β-gallium sesquioxide, Be_Ga-Si_Ga associate, charge state 0, 4-fold coordinated Ga site, C1 symmetry
functional: HSE06 at r²SCAN's lattice
mean distance from Si to 4 O neighbours (for the defect's Si): 1.654 Å
mean distance from Be to 2 O neighbours (for the defect's Be): 1.658 Å

single C adatom on the W(211) surface
functional: transition-state theory on PBEsol
remark: the same calculation in r2SCAN+rVV10 missed its lab check on barriers
rate per path of hopping in the easiest direction (25 °C): 0.00083 s⁻¹
rate per path of hopping in the easiest direction (100 °C): 1.3 s⁻¹
rate per path of hopping in the easiest direction (250 °C): 5900 s⁻¹
rate per path of hopping in the easiest direction (400 °C): 610000 s⁻¹

indium on the hafnium site near the interface of a-HfO₂ on a-InGa₃Zn₂O₈, 0.4 Å from interface 1 in a-HfO₂, coordinated by 6 O
functional: HSE06 hybrid DFT
remark: one site in one model; shallow levels aren't counted
stable charge with the Fermi level at the VBM of amorphous InGa3Zn2O8: 1 e
stable charge with the Fermi level at the CBM of amorphous InGa3Zn2O8: -1 e

baddeleyite (zirconium(IV) oxide), Os_Zr, charge 0, spin 1, about C1 symmetry, nucleus: O with 3 Zr at 2.07 to 2.15 Å, 2.81 Å from the atom with the most spin
functional: HSE06 hybrid DFT
principal ¹⁷O hyperfine value (smallest in size): -5.33 MHz
principal ¹⁷O hyperfine value (middle in size): -5.40 MHz
principal ¹⁷O hyperfine value (largest in size): -11.8 MHz
core-polarization part of the isotropic ¹⁷O hyperfine coupling: 1.42 MHz

elementary step HCHO* → HCO* + H* on O-covered Ru(0001) with 11.8 preadsorbed O atoms per nm², simulation cell of 1.02 nm² in the surface plane
functional: harmonic transition-state theory on RPBE//rev-vdW-DF2
remark: the barrier may be too high, as the path starts above the reactants' lowest state; the reactant is unbound in this method, so this means little
log10 of the forward rate constant in s⁻¹ (200 °C): 8.1
log10 of the forward rate constant in s⁻¹ (300 °C): 9.1
log10 of the forward rate constant in s⁻¹ (400 °C): 9.8

monoclinic hafnium(IV) oxide (space group No. 14), Ca_Hf-Cuᵢ associate, charge 0, spin 1/2, about C1 symmetry, nucleus: O with 1 Cu at 1.90 Å, 2 Hf at 2.06 to 2.14 Å and 1 Ca at 2.33 Å, 1.9 Å from the atom with the most spin
functional: HSE06 hybrid DFT
isotropic ¹⁷O hyperfine coupling a: -43.9 MHz
axial ¹⁷O hyperfine coupling b (A∥ = a + 2b): -14.7 MHz
quadrupole coupling eQVzz/h of ¹⁷O: -3.70 MHz
field-gradient asymmetry η: 0.44
net spin on the atom (in its Voronoi cell): 0.083 electrons
net s spin on the atom (in its PAW sphere): 0.006 electrons

Al(111) clean surface, reaction WF6 → WF5* + F* (dissociative adsorption), 1.10 nm² slab cell
functional: r²SCAN+rVV10
remark: this method missed its lab check on barriers; a higher saddle may lie on the way; the saddle covers only a later part of the step
activation barrier (from the adsorbed state): 0.18 eV
transition-state energy (relative to the separated reactants): -1.42 eV
overall barrier (largest rise from any state to a later one): 0.18 eV

elementary step IrCl₃* → IrCl₂* + Cl* on Si-covered Ir(111) with 7.8 preadsorbed Si atoms per nm², simulation cell of 1.03 nm² in the surface plane
functional: optB88-vdW//rev-vdW-DF2
remark: the same calculation in rev-vdW-DF2 missed its lab check on clean surfaces' barriers; the surface itself rearranges; a pose with a barely broken bond is lower; an adsorbed state may be short-lived; it may split as it lands
activation barrier from the adsorbed reactant: 0.12 eV

wurtzite Al₀.₆₇Sc₀.₃₃N(0001) thin-film capacitor with its top and bottom Pt(111) electrodes shorted together, 8 cation planes thick, ordered alloy with zigzag chains of the rarer cation, fcc Pt strained to fit the film, single domain, with 1/3 O added for each outermost cation at its top interface, polarized toward the top interface
functional: RPBE on r²SCAN+rVV10 geometries
remark: not checked against measurements; an interface reacted; includes any change in the interface's reconstruction
energy change from the stoichiometric interface (relative to O2 at 0 K, uncorrected): -2.17 eV per O added

gaseous ScPhCl2, name: dichloro(phenyl)scandium
functional: r²SCAN-D4//ωB97X-D3(BJ)
remark: not checked against measurements
adiabatic ionization energy (the cation is rearranged): 7.87 eV
vertical electron affinity: 1.01 eV
adiabatic electron affinity (the anion is rearranged): 1.44 eV
anion vertical detachment energy (the anion is rearranged): 1.73 eV

hexagonal lanthanum sesquioxide (space group No. 164), Zr_La-Oᵢ associate, charge state +1, 6-fold coordinated O site, C1 symmetry
functional: RPBE at r²SCAN's lattice
bond length O-O (at the defect): 1.472 Å

amorphous In-Ga oxide (In:Ga = 1:5), Ga atom (neighbours O at 1.80, 1.83, 1.86 and 2.05 Å; nearest metal In at 3.02 Å; 2.29 Å from the defect) at an O vacancy (charge +2; the missing O was bonded to 1 In and 2 Ga; nearest metals Ga at 1.7 Å, Ga at 2.3 Å, In at 2.5 Å, Ga at 3.0 Å and Ga at 3.2 Å)
functional: LAK ΔSCF on r²SCAN geometries
remark: not checked against measurements; a learned potential made the glass; without the cell's charged background, about 0.2 eV higher per unit of positive charge
core-level Ga 2p binding-energy shift (relative to its element's mean in the defect-free film): 0.09 eV